Computed values

* Mn2Fe (P-62m): DFT (r2SCAN) resistivity times mean free path along worst axis 21.2 ×10⁻¹⁶ Ω m², spin polarisation of current 97 %
* ZnSr₅ (C2/m): DFT (r2SCAN) resistivity times mean free path along worst axis 54.6 ×10⁻¹⁶ Ω m², spin polarisation of current 4 %
* Ga₂Ba₃Si₄ (C2/m): DFT (r2SCAN) resistivity times mean free path along worst axis 67.2 ×10⁻¹⁶ Ω m²
* BiZnAu₆ (P4/mmm): DFT (r2SCAN) resistivity times mean free path along worst axis 15.4 ×10⁻¹⁶ Ω m²